Simulation summary

crystal	symmetry	case	functional	remark	result	observed
Zr3Mo2	R-3m	-	HSE06	-	density of states within about 0.2 eV of the Fermi level 0.654 states/eV per atom	-
YMoC2	P6_3/mmc	-	r²SCAN+SOC	-	computed band gap 0.00 eV	-
La4Pd2Zn2BC	I4/mmm	-	GGA-PBEsol	-	lowest optical phonon at the zone centre (negative if imaginary) -27.14 cm⁻¹	-
MgGeS2	P63mc	-	r²SCAN0	-	computed smallest direct gap 3.660 eV	-
W2VMo	Fm-3m	on the lattice of Nb2VMo	r²SCAN	-	mean distance to the nearest neighbour 2.761 Å; mean distance from the W site to its 8 nearest neighbours 2.761 Å	-
HfZr2TiN4	Pmmm	-	LDA	-	density of states within about 0.2 eV of the Fermi level 0.354 states/eV per atom	-
Ru3CoNi2	Pmmm	-	GGA-PBEsol	-	bulk modulus 288 GPa	-
InGa4P2As3	I-4m2	-	LDA	-	computed band gap 0.56 eV	-
MoSTe	Cm	-3% [010] uniaxial strain	HSE06+D3(BJ)	-	volume 19.7 Å³ per atom	-
SrMg2P2	I4/mmm	-	HSE06	-	density 2.921 g/cm³; mean distance to the nearest neighbour 2.738 Å; lattice constant a 4.147 Å; lattice constant c 13.10 Å; mean distance from the Mg site to its 4 nearest neighbours 2.568 Å	-
La2Se3S	Imm2	-	GGA-PBEsol	doubtful	mean electronic relative permittivity 7.449; long-wavelength refractive index (mean over directions) 2.729	-
9R-ZnS	-	-	HSE06	-	computed band gap 3.44 eV	ZnS (sphalerite, F-43m): band gap 3.7 eV (0 K)
SrMoSe4	I4_1/a	-	LDA+U	doubtful: the gap is so narrow that the bands may be inverted	hole mass (harmonic mean over directions) 0.727 m_e	-
SrSc2O4	P21/m	-	r²SCAN	-	energy of formation -3.64 eV per atom	-
Cu2Hg2In2TeS5	P1	-	r²SCAN	-	energy of formation -0.46 eV per atom	-
HfZr2Cu	P4/mmm	+1.6% (001) biaxial strain	HSE06	-	lowest optical phonon at the zone centre (negative if imaginary) 98.04 cm⁻¹	-